Simulation summary

r2SCAN predicts that monoclinic Cs3Ni2Se4 (space group P2_1/m) has a density of 4.56 g/cm³, an energy above competing phases of 32 meV/atom and a cohesive energy of 3.27 eV/atom.
r2SCAN predicts that trigonal Sc6Ti3C7 (space group P-31m) has a density of 3.83 g/cm³, an energy above competing phases of 69 meV/atom, a cohesive energy of 6.41 eV/atom and a states at Fermi level of 0.17 per eV per atom.
r2SCAN+rVV10 predicts that orthorhombic Na2Ba(O2)(SO4) (space group Cmc2_1) has a density of 3.68 g/cm³, an energy above competing phases of 77 meV/atom and a cohesive energy of 4.45 eV/atom.
r2SCAN predicts that W4AlC3 (space group P63/mmc) has a density of 14.13 g/cm³, an energy above competing phases of 128 meV/atom, a cohesive energy of 7.33 eV/atom and a states at Fermi level of 0.40 per eV per atom.
r2SCAN predicts that cubic Zn4Ga6O12S (space group I-43m) has a density of 4.64 g/cm³, an energy above competing phases of 72 meV/atom and a cohesive energy of 4.46 eV/atom.
r2SCAN predicts that antiferroelectric orthorhombic NaNbO3 (space group Pbcm) has a density of 4.59 g/cm³, an energy above competing phases of -50 meV/atom and a cohesive energy of 5.95 eV/atom. Experiment gives it a density of 4.44 g/cm³ (lueshite).
r2SCAN predicts that Ti3Ni12Sb (space group Im-3m) has a density of 8.61 g/cm³, an energy above competing phases of 26 meV/atom, a cohesive energy of 4.88 eV/atom and a states at Fermi level of 0.45 per eV per atom.
r2SCAN predicts that tetragonal Ni13Cu2Ge5 (space group P4/m) has a density of 9.32 g/cm³, an energy above competing phases of 16 meV/atom, a cohesive energy of 4.59 eV/atom and a states at Fermi level of 0.34 per eV per atom.
r2SCAN predicts that hexagonal YNb3Se6 (space group P6_322) has a density of 6.10 g/cm³, an energy above competing phases of -10 meV/atom and a cohesive energy of 5.20 eV/atom.
r2SCAN+U predicts that tetragonal Pb2ThO4 (space group I4/mmm) has a density of 9.16 g/cm³ and an energy above competing phases of 33 meV/atom.
r2SCAN+rVV10 gives Hf2Hg2B3 (space group P-3m1) a density of 13.49 g/cm³, an energy above competing phases of 21 meV/atom, a cohesive energy of 5.53 eV/atom and a states at Fermi level of 0.21 per eV per atom.
r2SCAN gives Ba2Ru2Cu4P5 (space group I4/mmm) a density of 6.18 g/cm³, an energy above competing phases of 22 meV/atom, a cohesive energy of 4.48 eV/atom and a states at Fermi level of 0.50 per eV per atom.
r2SCAN gives rhombohedral Zr4O3 (space group R-3m) a density of 6.24 g/cm³, an energy above competing phases of 226 meV/atom, a cohesive energy of 6.75 eV/atom and a states at Fermi level of 0.46 per eV per atom.
r2SCAN gives Al2TeS4 (space group P4/mcc) a density of 2.96 g/cm³, a cohesive energy of 3.79 eV/atom and a states at Fermi level of 0.401 per eV per atom.
r2SCAN+rVV10 gives MgCdTe2 (space group P-4m2) a density of 4.79 g/cm³, an energy above competing phases of 3 meV/atom and a cohesive energy of 2.81 eV/atom.
r2SCAN predicts that orthorhombic FeBAs (space group Cmcm) has a density of 6.19 g/cm³, an energy above competing phases of 256 meV/atom, a cohesive energy of 4.51 eV/atom and a states at Fermi level of 0.41 per eV per atom.
r2SCAN gives Mn39Fe15GeB (space group P1) a density of 7.06 g/cm³, an energy above competing phases of 120 meV/atom, a cohesive energy of 3.59 eV/atom and a states at Fermi level of 0.71 per eV per atom.
r2SCAN+U predicts that tetragonal Pb2NiF6 (space group P4_2/ncm) has a density of 7.82 g/cm³ and an energy above competing phases of -12 meV/atom.
PBEsol predicts that rhombohedral AgTaO3 (space group R-3c) has a density of 9.36 g/cm³ and an energy above competing phases of 25 meV/atom. When AgTaO3 (perovskite type) is measured, the density is 9.244 g/cm³ (X-ray cell volume).
r2SCAN+rVV10 predicts that orthorhombic BaYSnP3 (space group Pnma) has a density of 4.48 g/cm³ and a cohesive energy of 4.49 eV/atom.
PBEsol predicts that hexagonal TaAu2 (space group P6_222) has a density of 18.50 g/cm³, an energy above competing phases of 123 meV/atom and a states at Fermi level of 0.83 per eV per atom.
r2SCAN+U predicts that monoclinic TiW2O5(PO4)2 (space group P2_1) has a density of 4.67 g/cm³ and an energy above competing phases of 62 meV/atom.
r2SCAN gives tetragonal Mn16CoNi3Bi8 (space group P422) a density of 8.62 g/cm³, an energy above competing phases of 31 meV/atom, a cohesive energy of 3.25 eV/atom and a states at Fermi level of 0.24 per eV per atom.
r2SCAN gives monoclinic TbZr2Te4 (space group C2/m) a density of 6.76 g/cm³, an energy above competing phases of 54 meV/atom and a states at Fermi level of 0.38 per eV per atom.
r2SCAN+rVV10 predicts that cubic CaTe (space group F-43m) (NSP calculation) has a density of 3.18 g/cm³ and a cohesive energy of 3.95 eV/atom. In the lab, CaTe (B1, Fm-3m) shows a density of 4.33 g/cm³. In the lab, CaTe (Fm-3m) shows a cohesive energy of 662 kJ/mol (heats of formation).
r2SCAN+rVV10 gives triclinic FeGeSi30 (space group P1) a density of 2.53 g/cm³, an energy above competing phases of 110 meV/atom and a cohesive energy of 4.72 eV/atom.
r2SCAN+rVV10 gives monoclinic KPb5GaO12 (space group C2/m) a density of 7.71 g/cm³, an energy above competing phases of 38 meV/atom and a cohesive energy of 4.05 eV/atom.
PBEsol gives hexagonal LiPt (space group P-6m2) a density of 12.46 g/cm³, an energy above competing phases of -71 meV/atom and a states at Fermi level of 0.30 per eV per atom.
r2SCAN predicts that trigonal ZnTiTeO6 (space group P312) has a density of 5.59 g/cm³, an energy above competing phases of 46 meV/atom and a cohesive energy of 4.73 eV/atom.
r2SCAN gives tetragonal Mg29O28 (space group P4/mmm) a density of 3.16 g/cm³ and a cohesive energy of 5.08 eV/atom.
r2SCAN gives rhombohedral Sr7Nb6O21 (space group R-3) a density of 5.54 g/cm³, an energy above competing phases of -2 meV/atom, a cohesive energy of 6.44 eV/atom and a states at Fermi level of 0.12 per eV per atom.
r2SCAN predicts that trigonal Au2Ti4N3 (space group P-3m1) has a density of 9.56 g/cm³, an energy above competing phases of 33 meV/atom, a cohesive energy of 5.86 eV/atom and a states at Fermi level of 0.56 per eV per atom.